DFT results

At the transition-state theory on HSE06-D3(BJ)//r2SCAN+rVV10 with a ωB97M-V cluster correction level, the etch step (*CH2)SiF(CH3)2 + HF(g) → *CH3 + SiF2(CH3)2(g) (HF breaking the last Si-C back bond) on α-cristobalite SiO$_{2}$(101) surface with 4.9 single silanols/nm² (simulation box with 1.63 nm² in-plane area) (remark: r2SCAN+rVV10 missed its lab check on barriers) shows a log10 of the elementary-step rate per free surface site in s⁻¹ from the gas at p = 1 Torr and T = 25 °C of -19.0, a log10 of the elementary-step rate per free surface site in s⁻¹ from the gas at p = 1 Torr and T = 250 °C of -9.6, a log10 of the elementary-step rate per free surface site in s⁻¹ from the gas at p = 1 Torr and T = 600 °C of -4.6, a common logarithm of the rate coefficient in s⁻¹ for crossing the barrier from the adsorbed state at 25 °C of -13.9, a common logarithm of the rate coefficient in s⁻¹ for crossing the barrier from the adsorbed state at 250 °C of -2.6 and a common logarithm of the rate coefficient in s⁻¹ for crossing the barrier from the adsorbed state at 600 °C of 3.4.